DFT results

| Crystal | Symmetry | System | Theory | Result |
|---|---|---|---|---|
| tetragonal AlBa2B4O9Cl | P4_2nm | - | hybrid DFT (HSE06) | theoretical direct gap Eg^dir 5.62 eV |
| trigonal InPt2Na2 | P-3m1 | - | r2SCAN+rVV10 | bulk modulus B0 62 GPa |
| trigonal MnLiSe2 | P-3m1 | (20-21) facet | DFT (r2SCAN) | surface formation energy 0.4 J/m² |
| tetragonal MnZr2Sb3 | P-4m2 | - | r2SCAN, with faces that a learned potential relaxed and DFT didn't | E_form of a 5 nm particle from MLFF-relaxed slabs not re-relaxed in DFT -0.336 eV atom⁻¹ |